Computed values

* interstitial oxygen near the interface between amorphous Al$_{2}$O$_{3}$ and the underlying amorphous InGaZn$_{4}$O$_{7}$, 5.4 Å inside a-Al$_{2}$O$_{3}$ from interface 2, coordinated by 1 O (q = +2) or 4 Al (q = -2): HISS (remark: one site in one model; a metastable level in HSE06; not converged with the cell's size; its depth differs with its charge; the same calculation in HSE06 missed its lab check) defect level (-1/-2) above E$_{V}$ of a-InGaZn$_{4}$O$_{7}$ 1.49 eV
* V_Zn decorated with H near the a-HfO$_{2}$/a-InGaZn$_{4}$O$_{7}$ interface, d$_{int}$ = 2.2 Å (in a-InGaZn$_{4}$O$_{7}$, from interface #1): HISS (remark: one site in one model; the passivant doesn't stay bonded at the defect; the defect moves or rebonds away from this site; includes a wider rearrangement of the stack; the same calculation in HSE06 missed its lab check) defect level (+3/+2) above E$_{V}$ of a-InGaZn$_{4}$O$_{7}$ 1.49 eV